## triclinic Ni$_{3}$Cr$_{4}$NbO$_{12}$ (No. 1)
r2SCAN+U results
ρ$_{calc}$: 5.55 g/cm³

## orthorhombic Co$_{2}$Ru$_{5}$ (No. 63)
DFT-r2SCAN results
ρ$_{calc}$: 11.51 g/cm³
formation energy with respect to competing phases: 31 meV atom⁻¹
crystal binding energy relative to isolated atoms: 5.82 eV atom⁻¹
Fermi-level density of states: 0.86 per eV per atom

## Sc3AlC2OF2 (P63mc)
DFT-r2SCAN results
ρ$_{calc}$: 3.69 g/cm³
formation energy with respect to competing phases: 39 meV atom⁻¹
crystal binding energy relative to isolated atoms: 6.26 eV atom⁻¹

## orthorhombic LaTa$_{2}$NbN$_{6}$ (No. 62)
DFT-r2SCAN results
ρ$_{calc}$: 8.47 g/cm³
formation energy with respect to competing phases: 1 meV atom⁻¹
crystal binding energy relative to isolated atoms: 6.85 eV atom⁻¹